| Compound | Symmetry | System | Functional | Remark | Result |
|---|---|---|---|---|---|
| monoclinic LaZrC4 | C2/m, no. 12 | - | SevenNet-0 (machine-learned potential) | doubtful: it relaxed to a cell whose proportions differ from the given one's by over 8%; without LO-TO splitting | highest zone-center phonon frequency 1587 cm⁻¹ |
| rhombohedral Na2LiOs2O6 | R-3, no. 148 | - | AM05 | - | volume 10.9 Å³ per atom |
| tetragonal WRu | P4/mmm, no. 123 | - | DFT-PBEsol | - | density of states within about 0.2 eV of the Fermi level 0.955 states/eV per atom; mean Fermi velocity 6.202 10⁵ m/s |
| GeBi2Te4 | - | isolated sheet, isotropic in-plane strain of +2% | DFT-PBEsol | without LO-TO splitting | highest zone-center phonon frequency 169 cm⁻¹ |
| TaNbN2 | P-6m2 | P-6m2 order with 25% unlike pairs | DFT-PBEsol | - | formation energy -1.32 eV per atom |
| rhombohedral NaRhO2 | R-3m, no. 166 | - | SevenNet-l3i5 (machine-learned potential) | - | volume 13.4 Å³ per atom |
| trigonal Sn3S2Se4 | P-3m1, no. 164 | P-3m1 ordering, 17% unlike pairs | DFT (LDA) | doubtful: it includes the strain energy of another functional's geometry | formation energy -0.36 eV per atom |
| tetragonal LaNbO4 | P-4m2, no. 115 | - | DFT (LDA) | - | formation energy -3.18 eV per atom |